| Formula | Space group | measured | Method | Result |
|---|---|---|---|---|
| Li3N | P6/mmm | formation enthalpy = -165 kJ/mol, or -0.428 eV/atom (298 K) | LAK | heat of formation -0.40 eV per atom |
| copper iron selenide CuFeSe2 | P-42m | - | GGA-PBEsol | spin moment at the Fe site 2.50 μB |